Calculated properties

According to DFT (PBEsol), polar orthorhombic (Pca21) Hf0.5Zr0.5O2 with Sb on 6.25% of the cation sites and compensating vacancies on 1.56% of the O sites (stress-free, one quasi-random Hf15Zr15Sb2O63 cell, uniform polarization reversal with oxygen crossing the cation planes, through Pbcm) (remark: not checked against measurements) has an energy barrier for polarization reversal of 146.7 meV per formula unit, an E_reversed − E_initial (dopants fixed in place) of 0.6 meV per formula unit and a ferroelectric polarization Ps along c, half of the total reversal 2P_s of 68.6 μC/cm².

At the r2SCAN+rVV10 level, polar orthorhombic (Pca21) HfO2 with La on 12.5% of the cation sites and Nb on 12.5% of the cation sites (stress-free, one quasi-random Hf24La4Nb4O64 cell, uniform polarization reversal with oxygen crossing the cation planes, through Pbcm) (remark: not checked against measurements) shows an energy barrier for polarization reversal of 120.3 meV per formula unit, an E_reversed − E_initial (dopants fixed in place) of 4.3 meV per formula unit and a ferroelectric polarization Ps along c, half of the total reversal 2P_s of 68.9 μC/cm².

According to HSE06 on r2SCAN+rVV10 geometries, 12.5% Ge-substituted polar orthorhombic ZrO2 (space group Pca21), clustered dopant configuration (stress-free Zr28Ge4O64 supercell, uniform polarization switching through the Pbcm phase, oxygen passing through the cation planes) (remark: not checked against measurements) has an energy barrier for polarization reversal of 208.6 meV per formula unit.

According to DFT (LDA), the polar Pca2₁ phase of Hf0.5Zr0.5O2 with 3.12 cat.% Mg and compensating vacancies on 1.56% of O sites ((111) thin film, +1% epitaxial strain, one Zr16Hf15MgO63 SQS supercell, lowest unconstrained path found for ferroelectric switching of 32 f.u.) (remark: not checked against measurements; the saddle is unconfirmed) has an energy barrier for polarization reversal of 30.0 meV per formula unit.

At the HSE06 on r2SCAN+rVV10 geometries level, wurtzite GaN in which Mg replaces 4.17% of the cations and O replaces 4.17% of the anions (cell relaxed to zero stress, single Ga46Mg2N46O2 SQS, lowest-energy polarization inversion path found with no imposed uniformity, 48 f.u.) (remark: not checked against measurements) shows an energy barrier for polarization reversal of 104.2 meV per formula unit.

According to DFT (LDA), In-doped wurtzite Al0.75Sc0.25N with In on 16.7% of cation sites (zero stress, single Al28Sc12In8N48 SQS, homogeneous polarization switching via the nonpolar h-BN-like phase) (remark: not checked against measurements) has an energy barrier for polarization reversal of 138.9 meV per formula unit, an E_reversed − E_initial (dopants fixed in place) of 2.7 meV per formula unit and a ferroelectric polarization Ps along c, half of the total reversal 2P_s of 117.3 μC/cm².

According to DFT (LDA), In-doped wurtzite Al0.83Sc0.17N with In on 4.17% of cation sites (cell relaxed to zero stress, single Al38Sc8In2N48 SQS, lowest-energy polarization inversion path found with no imposed uniformity, 48 f.u.) (remark: not checked against measurements) has an energy barrier for polarization reversal of 78.4 meV per formula unit.

At the DFT (PBEsol) level, Hf0.5Zr0.5O2 (Pca2₁) doped with Ti at 6.25% of the cation sublattice ((111) film with εxx = εyy = -1% in the film plane, one Hf15Zr15Ti2O64 SQS supercell, homogeneous reversal, former spacer layers carrying the polarization afterwards and former polar layers acting as spacers) (remark: not checked against measurements; another path to the same state is lower) shows an energy barrier for polarization reversal of 66.0 meV per formula unit.